Within r²SCAN+rVV10, a-Te54Ge23Se12P11 (remark: a learned potential made the glass) is found to have a density ρ of 5.021 g/cm^3, a Young's modulus (Y) of 20.8 GPa, a mean coordination number (MCN) of 2.58, a mean bond distance of 2.572 angstrom and an E_form of 0.0440 eV atom⁻¹.

Within DFT (r2SCAN), a-Al2O3-Y2O3 (molar ratio 72:28) (remark: a learned potential made the glass) is found to have an εs of 10.8.

amorphous Si67Na33 oxide was studied in r²SCAN with HSE06's shift (remark: a learned potential made the glass), where its calculated band gap energy by the Tauc method equals 5.92 eV and its n (λ = 633 nm) equals 1.494.

Within r²SCAN+rVV10, a-Si0.88Ba0.12O1.02N0.57 (remark: a learned potential made the glass) is found to have a density ρ of 3.028 g/cm^3, a Young's modulus (Y) of 95.8 GPa, an average coordination number of the cations of 4.43, a mean bond distance of 1.937 angstrom and an E_form of -2.26 eV atom⁻¹.